Computed values

diamond cubic Si [Fd-3m], Te on Si's site next to interstitial F, in its lowest form at each charge by DFT-HSE06 (remark: unreliable, as a carrier is only weakly bound; a charge isn't stable at this strain) => ε(+1/0) − E_VBM at ΔV/V = -1.5% (hydrostatic) 1.128 eV, ε(+1/0) − E_VBM at ΔV/V = +1.5% (hydrostatic) 1.164 eV, charge transition level ε(+1/0) relative to the VBM at -2% biaxial strain in the (001) plane, most favorable defect orientation 0.967 eV, charge transition level ε(+1/0) relative to the VBM at +2% biaxial strain in the (001) plane, most favorable defect orientation 0.919 eV, ε(+1/0) − E_VBM for the lowest-energy orientation under [110] uniaxial stress at -1% strain 1.053 eV, ε(+1/0) − E_VBM for the lowest-energy orientation under [110] uniaxial stress at +1% strain 1.078 eV
beta-silicon carbide, substitutional Mg on the Si site (Mg_Si), lowest formation energy configuration for each q by DFT-HSE06 (remark: not checked against measurements) => ε(0/-1) − E_VBM at ΔV/V = -1.5% (hydrostatic) 0.829 eV, ε(0/-1) − E_VBM at ΔV/V = +1.5% (hydrostatic) 0.818 eV, charge transition level ε(0/-1) relative to the VBM at -2% biaxial strain in the (001) plane, most favorable defect orientation 0.794 eV, charge transition level ε(0/-1) relative to the VBM at +2% biaxial strain in the (001) plane, most favorable defect orientation 0.712 eV, ε(0/-1) − E_VBM for the lowest-energy orientation under [110] uniaxial stress at -1% strain 0.749 eV, ε(0/-1) − E_VBM for the lowest-energy orientation under [110] uniaxial stress at +1% strain 0.805 eV
hexagonal gallium nitride, B–As defect pair (B_Ga–As_N), lowest formation energy configuration for each q by DFT-HSE06 (remark: not checked against measurements) => ε(+1/0) − E_VBM at ΔV/V = -1.5% (hydrostatic) 0.640 eV, ε(+1/0) − E_VBM at ΔV/V = +1.5% (hydrostatic) 0.659 eV, Fermi level above EV at which the stable charge state changes between +1 and 0, with -2% biaxial strain in the (001) plane 0.613 eV, Fermi level above EV at which the stable charge state changes between +1 and 0, with +2% biaxial strain in the (001) plane 0.594 eV, ε(+1/0) − E_VBM for the lowest-energy orientation under [100] uniaxial stress at -1% strain 0.578 eV, ε(+1/0) − E_VBM for the lowest-energy orientation under [100] uniaxial stress at +1% strain 0.617 eV